* tetragonal La2InO2 (lanthanum indium oxide) [I4/mmm, tetragonal], (103) facet: DFT (PBEsol) E_surf 0.64 J m⁻²
* tetragonal Tl2HgSnSe4 (thallium mercury tin selenide) [I-42m, tetragonal], (110) facet: r2SCAN+rVV10 E_surf 0.31 J m⁻²